Simulation summary

| compound | space group | system | theory | remark | result |
|---|---|---|---|---|---|
| reaction Nb(CH3)3Cl2* + H* → Nb(CH3)2Cl2* + CH4* on Si-terminated NbSi2(10-12) | - | - | harmonic transition-state theory on r2SCAN+rVV10//rev-vdW-DF2 | the same calculation in rev-vdW-DF2 missed its lab check on barriers | log10 of the site-normalized forward rate constant in s⁻¹ at unit coverages, 200 °C 3.0; log10 of the site-normalized forward rate constant in s⁻¹ at unit coverages, 300 °C 4.9; log10 of the site-normalized forward rate constant in s⁻¹ at unit coverages, 400 °C 6.2 |
| dissociation of In(SH)⁻ into In⁻ and SH in the gas phase | - | - | ωB97M-V//ωB97X-D3(BJ) | not checked against measurements; an atom's spin-orbit lowering may be too small | E_diss at 0 K 3.39 eV |
| clean W(110) | - | Mo atom (in ClMo; bonded to Cl, and to 4 W of the surface) of the adsorbed product of the step MoCl3* → MoCl2* + Cl* (earlier: MoCl5 dissociates at its bond to Cl, then the fragment gives Cl to the face), coverage = 0.88/nm2 | r2SCAN on r2SCAN+rVV10 geometries | one Cl had left the Mo atom beforehand, which the equation doesn't show; the product may have lower forms | ground-state Bader charge of Mo 0.10 e; Bader charge of Mo with the core hole (hole charge included) -0.23 e; change in adsorbate Bader electron population from the ground state to the core-hole state (overestimates electron transfer) 1.31 |
| pre-reaction adduct for gas-phase formation of W(NH2)Cl4 and SiCl(OSiH3)3 from WCl5 and Si(NH2)(OSiH3)3 | - | doublet; second reactant: a molecular model of an amino group on oxide; surface modeled: silicon oxynitride | PBE0-D3(BJ)//ωB97X-D3(BJ) | not checked against measurements; strong spin-orbit coupling is left out | relative enthalpy ΔH at 298 K (isolated reactants taken as zero) -116.1 kJ/mol |
| TaN(001)–amorphous Al2O3–TaN(001) junction with O added at an areal density of 4.8 nm⁻² | - | N atom (bonded to 5 Ta at 2.07 to 2.34 Å; 2.3 Å from the defect's centre; 4.0 Å into the electrode from the electrode's outer plane) at interstitial O (3.3 Å into the electrode from the electrode's outer plane) in a stack | r2SCAN ΔSCF | atoms' shifts narrowly missed their lab check; one small model of the interface; the stack has a lower, rebuilt form; includes a wider rearrangement of the stack | N 1s BE (vs. EF, calibrated to one measured line) 397.07 eV; N 1s core-level shift relative to the mean binding energy inside the defect-free electrode -1.08 eV |
| polar orthorhombic (Pca21) Hf0.5Zr0.5O2 with Ni on 6.25% of the cation sites and compensating vacancies on 3.12% of the O sites | - | fully relaxed, single Hf15Zr15Ni2O62 SQS | r2SCAN+rVV10 | - | average effective coordination number of Ni 4.9; mean bond distance of Ni to its bonded neighbours 2.045 Å; average effective coordination number of Hf 6.6; mean bond distance of Hf to its bonded neighbours 2.123 Å; average effective coordination number of Zr 6.6; mean bond distance of Zr to its bonded neighbours 2.140 Å |
| low quartz (SiO2) | - | iridium atom occupying a silicon lattice site, charge 0, spin 3/2, about C1 symmetry, nucleus: Ir with 4 O at 1.84 to 1.86 Å, part of the defect and with the most spin | r2SCAN on HSE06 geometries | transition-metal guests' couplings missed their lab check; the orbital term is left out, and may be large; the isotropic part lacks core polarization; in a test radical the isotropic part was over 25% off the all-electron value | axial ¹⁹³Ir hyperfine coupling b (A∥ = a + 2b) -1.99 MHz |
| hydrogenated amorphous silicon carbonitride (a-SiCN:H, 39 at.% H, Si36N22C28H54 cell) | - | reaction Si-N + HF → Si-F + H-N of one molecule with one Si-N bond, at one 1.73 Å bond picked as typical, with the attacked Si bonded to 1 H and 3 N, and the leaving N to 3 Si at angles of 100° and 131° to the bond, at the transition state | r2SCAN+rVV10 | the glass is a bond-switching model; the attacked bond doesn't fully break; a higher saddle may lie on the way | imaginary frequency (rest of the glass fixed) 124 cm⁻¹; distance between the attacked Si and the leaving N 1.82 Å; distance of the molecule's fluorine atom from the attacked silicon atom 2.09 Å; separation between the incoming molecule's F and the transferred H 1.42 Å; r(leaving N···transferred H) 1.10 Å |
| gaseous Al(NMe2)3 | - | name: tris(dimethylamido)aluminium | ωB97M-V//ωB97X-D3(BJ) | - | vertical ionization potential 7.92 eV |
| B/P co-doped amorphous silica (3 B and 2 P per 14 Si, Si28B6P4O75 supercell) | - | one He atom, min.-energy site, 1 cell, d(center–nearest atom) = 2.92 Å in pristine glass, min. contact d(He···O) = 2.94 Å | r2SCAN+rVV10 | not checked against measurements; the glass is a bond-switching model | binding energy of the dissolved species in the host (free gas as zero, negative if bound) -0.04 eV; ZPE correction to E_sol 0.02 eV |
| GaP | - | silicon in an interstitial position, in the lowest-energy configuration along its migration path | DFT-r2SCAN | a rival form or path lies close; not checked against measurements | defect relaxation volume for q = 0 24.5 Å3 |
| O vacancy with added N near the amorphous Al2O3/amorphous In3GaZn2O8 interface | - | 2.6 Å deep in a-In3GaZn2O8, measured from interface 1 | DFT-HSE06 | one site in one model | integrated spin density in charge state 0 1 Bohr magnetons; shortest bond distance from the N atom, to a neighbouring Zn, charge state 0 2.085 Å; IAO-based partial atomic charge on N at total charge 0 -0.85 e; highest Hirshfeld atomic spin density, on N, q = 0 0.62 Bohr magnetons |
| Nb(110) with 0.8 F per nm² on its terrace | - | etch step *NbOF + *F → NbOF2(g) (the Nb is an adatom, and takes F from the terrace), 1.23 nm² cell | r2SCAN+rVV10 | - | ΔZPE‡ -0.02 eV |
| clean Co(0001) | - | N atom (bonded to 3 Co of the surface) of reacted NF3 (split into N (on Co) and 3 × F (on Co)), coverage = 1.19/nm2 | RPBE ΔSCF on r2SCAN+rVV10 geometries | not checked against measurements; other products may be lower | shift in N 1s core ionisation energy (binding energy plus adsorbate-free surface work function) relative to nitrogen attached to 3 F in NF3 gas -12.58 eV |
| Ta | No. 229 | suspended 1.09 nm diameter [110]-oriented nanowire, periodic cell containing 24 atoms | PBEsol + non-self-consistent spin-orbit coupling on rescaled r2SCAN geometries | functionals differ widely on its moments | DOS at EF 1.13 states/(eV atom) |
| P4mm BaTiO3(001) slab between two SrO-terminated SrMoO3(001) electrodes held at the same potential | - | 17 cation planes thick, ending in TiO2, cubic perovskite SrMoO3 strained to fit the film, abrupt single-domain model, at the interface that the polarization points away from | r2SCAN+rVV10 | not checked against measurements | 2D density of Ti(film)···Sr(electrode) close contacts 25.4 per nm²; minimum Ti(film)–Sr(electrode) interatomic distance d_min 3.37 Å; average Ti(film)–Sr(electrode) contact distance 3.37 Å; 2D density of Ba(film)···Sr(electrode) close contacts 6.4 per nm²; minimum Ba(film)–Sr(electrode) interatomic distance d_min 3.87 Å; average Ba(film)–Sr(electrode) contact distance 3.87 Å |